With EAM (force field), we obtain for CoNi7 (space group Cmmm) a volume per atom of 10.9 Å^3/atom. Calculations on Al2PNbO8 (space group Cmmm) with PBEsol yield a harmonic average of the effective mass of holes over crystal directions of 1.845 m_0, a Hill-averaged shear modulus GH of 142.0 GPa, a Hill-averaged Young's modulus of 354.6 GPa, a Poisson's ratio (Voigt–Reuss–Hill average) of 0.249 and a longitudinal acoustic velocity (polycrystalline average) of 9.578 km/s. With HSE06, we obtain for SrAg2PbCl6 (space group R-3) (+1.5% uniaxial strain along [1-100]) a theoretical minimum direct band gap of 4.856 eV, a strain energy per atom of 0.326 meV atom⁻¹ and a σ (uniaxial, tension positive) of 0.227 GPa. With TPSS, we obtain for NbCu (space group P4/mmm) a DOS within ~0.2 eV of EF of 0.846 states/eV per atom and an average vF of 5.371 10⁵ m/s. With PET-MAD-S 1.6 (machine-learned potential), we obtain for TiGe3O8 (space group C222) a volume per atom of 10.6 Å^3/atom. Calculations on Sn₂Si₃ (space group R-3m) with PET-OMAD-S (machine-learned potential) yield a formation energy from the elements of 0.13 eV/atom. Calculations on B₄PAsSb₂ (space group Pmm2) with PBEsol+D4+SOC yield a lowest Γ-point phonon frequency excluding acoustic modes (imaginary reported as negative) of 108.6 cm⁻¹. Calculations on Zn₃SeTe₂ (space group P3m1) with sX-LDA yield a theoretical minimum direct band gap of 1.390 eV. With HSE06, we obtain for SrMgAu₂Si₂ (space group P-3m1) (in the SrMgCu₂Si₂ lattice) a theoretical energy gap of 0.00 eV. With r2SCAN, we obtain for TaRuSi (space group Cmcm) a volume per atom of 14.7 Å^3/atom. With r2SCAN, we obtain for Fr2AgSbBr2Cl4 (space group I4/mmm) a formation energy from the elements of -1.44 eV/atom. With SevenNet-0 (machine-learned potential), we obtain for CsRbGaInO₄ (space group P2/m) a volume per atom of 15.9 Å^3/atom.